Computed values

Task: estimate the r²SCAN+rVV10 result for the reaction O-Co(C5H5)* + H2O → O-Co(OH)* + CpH (co-reactant's ligand exchange; following O-H* + CoCp2 → O-Co(C5H5)* + CpH; the grafted Co is bonded to one O and one OH of the surface) on α-cristobalite SiO2(101) surface with a single-silanol density of 4.9 nm⁻² (1.63 nm² supercell) (remark: this method missed its lab check on barriers; a spin crossing wasn't calculated; its electronic state is in doubt; the reference surface isn't in its lowest form; the reference surface relaxed to a lower form).
Answer: ΔE‡ (from the adsorbed state) 1.16 eV and effective energy barrier including the desorption step (largest climb from any state to any later state) 1.82 eV

Task: estimate the r²SCAN+rVV10 result for the etch step (*Si)SiF3 → *SiF + SiF2(g) (SiF2 leaving) on Si(111) with one H bonded to every outermost Si atom (1.15 nm² supercell) (remark: this method missed its lab check on barriers).
Answer: barrier height 2.25 eV, reverse barrier from the adsorbed products 0.14 eV and overall activation barrier including product desorption (maximum energy increase from any state to a subsequent one) 2.39 eV